r2SCAN+rVV10 gives the band of the bend of OH bonded to Si (one mode per cell) at the reacting site before the step O-HfCl(OH)2* + H2O → O-Hf(OH)3* + HCl (earlier: HfCl4 binds at O-H and loses Cl as HCl, then H2O replaces the grafted group's Cl with OH, releasing HCl (twice)) on α-cristobalite SiO2(101) with 4.9 single silanols per nm² (1.6 nm² cell) a share of the named motion in the band of 77 %.